ZrAlCN (P4/mmm)
functional: GGA-PBEsol
remark: without LO-TO splitting
highest-frequency Γ mode without LO–TO splitting: 610 cm-1

SnPb₄Se₅ (R-3m), (0001) biaxial strain, ε_∥ = +1%, ε_⊥ = 0
functional: GGA-PBEsol
strain energy E_s: 1.951 meV per atom
mean biaxial stress (tension positive): 1.137 GPa